{"formula": "Ba4Cd3Tl", "sg": "I4/mmm", "xc": "r2SCAN meta-GGA", "calculated Eg (with SOC) [eV]": 0.00}
{"formula": "SrCa10Ag3", "sg": "Fm-3m", "xc": "r2SCAN meta-GGA", "Ag 4d electron count per atom (filled states)": 9.9, "normalized first moment of the occupied Ag 4d projected density of states about EF [eV]": -5.16}
{"formula": "Ba2CuUO6", "sg": "I4/mmm", "xc": "r2SCAN+U", "average atomic basin volume of barium from Bader analysis [Å³]": 22.8, "average atomic basin volume of copper from Bader analysis [Å³]": 9.3, "average atomic basin volume of uranium from Bader analysis [Å³]": 13.5, "average atomic basin volume of oxygen from Bader analysis [Å³]": 13.4}
{"formula": "Ti8MoSi2", "sg": "C2/m", "xc": "r2SCAN meta-GGA", "Ti 3d electron count per atom (filled states)": 2.9, "normalized first moment of the occupied Ti 3d projected density of states about EF [eV]": -1.40, "Mo 4d electron count per atom (filled states)": 5.6, "normalized first moment of the occupied Mo 4d projected density of states about EF [eV]": -1.85, "Si 3p electron count per atom (filled states)": 3.3, "normalized first moment of the occupied Si 3p projected density of states about EF [eV]": -3.05}
{"formula": "La5CS4", "sg": "I4/m", "xc": "r2SCAN meta-GGA", "intensity reflection coefficient at 450 nm [%]": 18, "intensity reflection coefficient at 550 nm [%]": 15, "intensity reflection coefficient at 633 nm [%]": 19, "intensity reflection coefficient at 650 nm [%]": 20}
{"formula": "Y2NiB10", "sg": "Pbam", "xc": "r2SCAN meta-GGA", "imaginary part of the dielectric constant due to interband transitions at 0.5 eV": 40, "imaginary part of the dielectric constant due to interband transitions at 0.75 eV": 24, "imaginary part of the dielectric constant due to interband transitions at 1 eV": 19, "imaginary part of the dielectric constant due to interband transitions at 1.25 eV": 13, "imaginary part of the dielectric constant due to interband transitions at 1.5 eV": 11, "imaginary part of the dielectric constant due to interband transitions at 2 eV": 14}
{"formula": "SrFe2Rh3", "sg": "P6/mmm", "xc": "r2SCAN meta-GGA", "free-carrier plasma frequency [eV]": 3.57, "rms electron group velocity at EF [×10⁵ m/s]": 3.71, "ρ0λ product [×10⁻¹⁶ Ω m²]": 15.6, "plasma frequency along the direction where it is lowest [eV]": 3.06, "largest principal plasma frequency [eV]": 4.41, "product of resistivity and electron mean free path along the most favourable axis [×10⁻¹⁶ Ω m²]": 9.54}
{"formula": "NiTiVS4", "sg": "Cm", "xc": "r2SCAN meta-GGA", "bulk elastic modulus [GPa]": 82}
{"formula": "Pd5Bi", "sg": "C2/m", "xc": "r2SCAN meta-GGA", "C11 [GPa]": 215, "C12 [GPa]": 134, "C13 [GPa]": 118, "C22 [GPa]": 196, "C23 [GPa]": 124, "C33 [GPa]": 237}
{"formula": "DyRhZn", "sg": "Pnma", "xc": "r2SCAN meta-GGA", "imaginary part of the dielectric constant due to interband transitions at 3 eV": 16, "imaginary part of the dielectric constant due to interband transitions at 5 eV": 5.9}
{"formula": "TlBa2InI6", "sg": "R3", "xc": "r2SCAN+rVV10", "average atomic basin volume of thallium from Bader analysis [Å³]": 34.2, "average atomic basin volume of barium from Bader analysis [Å³]": 30.2, "average atomic basin volume of indium from Bader analysis [Å³]": 33.1, "average atomic basin volume of iodine from Bader analysis [Å³]": 57.1}
{"formula": "Sr2TiRuO6", "sg": "P4/mmm", "xc": "r2SCAN meta-GGA", "average atomic basin volume of strontium from Bader analysis [Å³]": 15.6, "average atomic basin volume of titanium from Bader analysis [Å³]": 6.7, "average atomic basin volume of ruthenium from Bader analysis [Å³]": 10.1, "average atomic basin volume of oxygen from Bader analysis [Å³]": 12.1}
{"formula": "CrMn2SbN", "sg": "P4/mmm", "xc": "r2SCAN meta-GGA", "shear modulus [GPa]": 53.4, "Young modulus [GPa]": 134, "Poisson coefficient": 0.26, "D_calc [g/cm³]": 6.81, "incompressibility K [GPa]": 91.6, "elastic anisotropy (universal index)": 0.07}
{"formula": "NpMoO4(OH)2", "sg": "P-1", "xc": "r2SCAN meta-GGA", "hole mass mh at 14 degrees from [01−1] [m_0]": 2.0, "mh at 15° to [100] [m_0]": 2.2, "hole mass mh at 14 degrees from [1−1−1] [m_0]": 18}
{"formula": "FrSrAsO4", "sg": "P2_1/m", "xc": "r2SCAN meta-GGA", "mean atomic volume [Å3/atom]": 20.5}
{"formula": "Cu11Mg4O15", "sg": "Pm", "xc": "r2SCAN meta-GGA", "ΔEf [eV atom⁻¹]": -1.31}